Simulation summary

PET-OMat-S (machine-learned potential) gives Ta₂NbMoC₃ in Pm, #6 a formation enthalpy of -0.44 eV atom⁻¹. DFT-r2SCAN gives ScAl₃O₆ in R3, #146 (remark: doubtful: it includes the strain energy of another functional's geometry) a formation enthalpy of -3.45 eV atom⁻¹.